DFT results

With DFT (r2SCAN), we obtain for an In atom (bonded to 5 O; to 6 O without the defect; 2.32 Å from the defect) at an O vacancy (charge 0; the missing O was bonded to 1 In and 2 Ga; nearest metals Ga at 1.4 Å, Ga at 1.5 Å, In at 2.3 Å, In at 3.3 Å and In at 3.7 Å) in a-InGaZnO4 (cooling rate 270 K/ps) (remark: not checked against measurements; a learned potential made the glass; includes a lasting rearrangement of the glass; with the core hole its sign may differ) an initial-state In 1s binding-energy shift (relative to its element's mean in the defect-free film) of 0.36 eV and an initial-state In 1s binding-energy shift (relative to the same atom without the defect) of 0.36 eV.